Computed values

Compound  Symmetry  System  Theory  Result
orthorhombic SnAg<sub>3</sub>  -  -  DFT (PBE)  electronic density of states near the Fermi level (within about 0.2 eV) 0.290 states/eV per atom
ScGe2SbTe5  P3m1  neutral Te vacancy (next to 3 Ge and 3 Sc), 36-atom cell  rev-vdW-DF2  calculated largest gap near E<sub>F</sub> 0.517 eV; calculated energy separation between the highest filled and lowest empty states 0.517 eV